## a-InGaZnO4 (cooling rate 270 K/ps), O atom (bonded to 2 Ga and 1 Zn at 1.83 to 1.97 Å), defect-free quenched configuration #7
r²SCAN with semicore states results
remark: such values missed their lab check; a learned potential made the glass
¹⁷O C_Q: 4.56 MHz